Calculated properties

formula & space group & case & functional & remark & result \\
\hline
triclinic SrSbS$_{4}$ & P$\bar{1}$ & +3% equibiaxial strain in (001), other strain components zero & r²SCAN & doubtful & hole mass (harmonic mean over directions) 1.655 m_e \\
rhombohedral Co$_{3}$AgAu$_{2}$Sb$_{6}$ & R$\bar{3}$ & - & PET-OMat-S (machine-learned potential) & - & energy of formation -0.1 eV per atom \\